5-layer stack of BN in Ab Bc Ab Ba Ab stacking, stacking sequence read from the bottom up, capital letters denote anions | r²SCAN+rVV10 (remark: not checked against measurements) | Eb per interface: 21.45 meV/Å^2 | potential step (top vacuum minus bottom vacuum): -5.1 mV | vertical 2D polarization (up is positive): -0.045 pC/m
stack of α-In2Se3-type Ga2Se3 (fourfold side up), α-In2Se3-type Ga2Se3 (fourfold side down) and α-In2Se3-type Ga2Se3 (fourfold side down) (bottom to top) in AcBbA BcCaB CaAbC stacking, stacking sequence read from the bottom up, capital letters denote anions | rev-vdW-DF2 (remark: not checked against measurements; rough, as the gap is nearly or fully closed) | Eb per interface: 16.61 meV/Å^2 | potential step (top vacuum minus bottom vacuum): -708.9 mV | vertical 2D polarization (up is positive): -6.277 pC/m
4-layer stack of H-MoTe2 in AbA BcB CbC AcA stacking, stacking sequence read from the bottom up, capital letters denote anions | r²SCAN+rVV10 (remark: not checked against measurements) | Eb per interface: 21.96 meV/Å^2 | potential step (top vacuum minus bottom vacuum): 0.0 mV | vertical 2D polarization (up is positive): 0.000 pC/m
bilayer of α-In2Se3 (fourfold side down) sliding from AbBcA BcCaB to AbBcA CaAbC stacking, stacking sequence read from the bottom up, capital letters denote anions | LDA (remark: not checked against measurements; rough, as the gap is nearly or fully closed; a layer's own planes slip at some shifts, so it may keep its form only by symmetry; the LDA lacks long-range dispersion) | interlayer binding energy (in AbBcA BcCaB stacking): 11.90 meV/Å²
4-layer-thick MoSe2 nanosheet with AbA-CaC-BcB-CbC stacking order, stacking sequence read from the bottom up, capital letters denote anions | r²SCAN+rVV10 (remark: not checked against measurements) | Eb per interface: 21.84 meV/Å^2 | potential step (top vacuum minus bottom vacuum): 98.9 mV | vertical 2D polarization (up is positive): 0.876 pC/m
R-type WSe2 homobilayer switching from AbA BcB to AbA CaC stacking by interlayer sliding, +4% equibiaxial strain, bottom-up stacking notation, uppercase anions | LDA (remark: not checked against measurements; the LDA lacks long-range dispersion) | interlayer adhesion energy: 13.22 meV/Å^2
a 6-layer stack of MoS2 in AbA BcB CaC AbA BcB CaC stacking, sites lettered from the bottom, anions in capitals | r²SCAN+rVV10 (remark: not checked against measurements) | Eb per interface: 22.18 meV/Å^2
5-layer stack of WS2 in AbA BcB CaC BcB CbC stacking, stacking sequence read from the bottom up, capital letters denote anions | r²SCAN+rVV10 (remark: not checked against measurements) | Eb per interface: 22.42 meV/Å^2 | potential step (top vacuum minus bottom vacuum): -54.0 mV | vertical 2D polarization (up is positive): -0.478 pC/m